Relaxed structures from a DFT study of the gas-phase ligand exchange Hf(CH3O)4 + GeH4 → HfH(CH3O)3 + GeH3OCH3

They can include metastable forms and fragments. Learned potentials proposed many of the starting structures.

The products' complex (4 C, 1 Ge, 16 H, 1 Hf and 4 O atoms, singlet), relaxed in ωB97X-D3(BJ):
26
pbc="F F F"
Hf -0.123 0.259 -0.385
C -0.364 3.482 -1.11
H -0.631 4.092 -0.228
H 0.559 3.901 -1.549
H -1.174 3.583 -1.854
O -0.183 2.148 -0.753
C 2.958 0.359 -1.23
H 2.893 1.452 -1.391
H 3.689 0.178 -0.421
H 3.358 -0.097 -2.154
O 1.712 -0.19 -0.911
C 0.345 -2.718 0.694
H 1.379 -2.352 0.627
H 0.323 -3.793 0.456
H -0.039 -2.55 1.712
O -0.429 -1.983 -0.259
C -0.604 1.058 2.657
H -0.589 2.127 2.373
H -1.538 0.867 3.215
H 0.243 0.876 3.344
O -0.525 0.224 1.536
Ge -2.124 -2.529 -0.664
H -1.591 -0.195 -1.526
H -3.144 -1.661 0.07
H -2.282 -2.58 -2.179
H -2.118 -3.955 -0.068
